Simulation summary

A vacancy on the indium sublattice (V(In)) in monoclinic InTaO4 (in the growth regime where the defect forms most readily) was studied in r2SCAN with HSE06 band edges (remark: further charges may be stable), where its defect formation energy at the valence band maximum (q = +2) equals 3.33 eV, its defect formation energy at the valence band maximum (q = +1) equals 4.61 eV, its defect formation energy at the valence band maximum (q = 0) equals 6.26 eV, its defect formation energy at the valence band maximum (q = -1) equals 7.70 eV and its defect formation energy at the valence band maximum (q = -3) equals 10.78 eV.